Calculated properties

RPBE//rev-vdW-DF2 run on the reaction RuO(PhEt)* → Ru(PhEt)* + O* on Ru(0001), PhEt: ethylbenzene (remark: this method puts whole depositions too far uphill) finished: reaction energy (each species adsorbed separately) = -0.48 eV
optB88-vdW//rev-vdW-DF2 run on reaction Mo(CH2CHCH2)Cp(CO)2* + O* → Mo(cyclo[CCHCHCHCH])(CH2CHCH2)(CO)2* + OH* on Mo(110) (remark: this method puts whole depositions too far uphill) finished: reaction energy (each species adsorbed separately) = 0.42 eV